Calculated properties

The substitutional Mn-Mn pair on Ir sites in Ir in #225 (108 sites, pair separation 3.82 Å, site-to-site distance 3.85 Å, 4 host atoms adjacent to both, ferromagnetic (parallel) spins) was studied in PBEsol on rescaled r2SCAN geometries (remark: the same calculation in r2SCAN missed its lab check on indium's pairs in Cu and Ag), where its binding energy (positive for attraction) equals -0.033 eV. Within RPBE on rescaled r2SCAN geometries, the Cl-S complex formed by replacing two Mo atoms with one Cl and one S in Mo in #229 (108-site supercell, 3.09 Å apart on lattice sites 3.15 Å apart, no shared host neighbours) (remark: the same calculation in r2SCAN missed its lab check on indium's pairs in Cu and Ag) is found to have a binding energy (positive for attraction) of 0.632 eV. The substitutional As-As pair on Si sites in NiSi in #62 (MnP-type structure, 96-site supercell, pair separation 3.19 Å, lattice-site separation 3.16 Å, 2 shared host neighbors) was studied in r²SCAN (remark: not checked against measurements), where its binding energy (positive for attraction) equals 0.027 eV. The Mo-Ti pair (Mo on Cu's site and Ti on Cu's site) in Cu in Fm-3m (108-site supercell, 2.49 Å apart, on lattice sites 2.53 Å apart, sharing 4 host neighbours) was studied in RPBE on rescaled r2SCAN geometries (remark: the same calculation in r2SCAN missed its lab check on indium's pairs in Cu and Ag; the interaction reaches far, so further shells and periodic images may matter), where its binding energy (positive for attraction) equals 0.517 eV. The Si_Ru-H_i pair in Ru in #194 (periodic simulation cell of 96 sites) was studied in RPBE on rescaled r2SCAN geometries (remark: not checked against measurements), where its E_bind for the most energetically favourable geometry found (positive if bound) equals 0.037 eV. Within PBEsol on rescaled r2SCAN geometries, the Ru_Al-H_i pair in Al in #225 (108-site supercell, pair separation 3.33 Å, 2 common host neighbors, H coordinated by 4 Al) (remark: not checked against measurements) is found to have a binding energy (positive for attraction) of 0.069 eV. The Ti_Rh-O_i pair in Rh in #225 (periodic simulation cell of 108 sites) was studied in PBEsol on rescaled r2SCAN geometries (remark: not checked against measurements; the interaction reaches far, so further shells and periodic images may matter), where its E_bind for the most energetically favourable geometry found (positive if bound) equals 0.848 eV. Within r²SCAN, the C-C pair (interstitial C) in Co in Fm-3m (108-site supercell, 4.33 Å apart, sharing no host neighbours, each C beside 6 Co) (remark: not checked against measurements; r2SCAN overstates cobalt's moment) is found to have a binding energy (positive for attraction) of 0.073 eV.